Crystal  Space group  Case  Theory  Remark  CTL (+1/0) referenced to the valence band edge, cell volume changed hydrostatically by -1.5% [eV]  CTL (+1/0) referenced to the valence band edge, cell volume changed hydrostatically by +1.5% [eV]  CTL (+1/0) referenced to the valence band edge, -2% in-plane biaxial strain on (001) [eV]  CTL (+1/0) referenced to the valence band edge, +2% in-plane biaxial strain on (001) [eV]  CTL (+1/0) from the valence band edge at -1% strain, [100] uniaxial loading, most favourable orientation [eV]  CTL (+1/0) from the valence band edge at +1% strain, [100] uniaxial loading, most favourable orientation [eV]
wurtzite AlN  P63mc  Hf on Al's site next to Si on Al's site, in its lowest form at each charge  hybrid DFT (HSE06)  not checked against measurements  4.681  4.584  4.694  4.508  4.646  4.624